Calculated properties

formula; space group; system; functional; remark; result
AuCuF6; P2_1/c, #14; -; HISS; -; mean electron effective mass 0.60 m_e
ordered In0.75Al0.25P0.75As0.25; R3m, #160; -; HSE06; -; "theoretical widest gap near the Fermi level 1.393 eV; theoretical gap between filled and empty levels 1.393 eV"
double perovskite La2FeCoO6(11-20) surface; R-3, #148; d_slab = 8.2 Å; PBEsol; -; net magnetic moment 0.52 μB/atom
LaCoC; P4_2/mmc, #131; neutral C-site vacancy, 24-atom supercell; HSE06; doubtful; density of states within about 0.4 eV of the Fermi level 0.274 states/eV per atom
RaAgPoF(100) surface; P4/nmm, #129; d_slab = 9.4 Å; HSE06; -; ionization energy 3.94 eV
orthorhombic Ti3Sn(010) surface; -; d_slab = 10.4 Å; rev-vdW-DF2; doubtful: it includes the strain energy of another functional's geometry; surface energy 1.67 J/m2
MnCo2Al; Fm-3m, #225; Pt-for-Co substitution, substitution level 1/16; PBEsol+DMFT; -; "largest lasting moment of a d shell in the paramagnet 3.277 μB; largest instantaneous moment of a d shell 3.490 μB"
ordered Sn0.375Ge0.625; Cm, #8; neutral Ge-site vacancy (site 4 of 5), 32-atom host supercell, Ge-rich regime; WC; doubtful: it includes the strain energy of another functional's geometry; formation energy 1.25 eV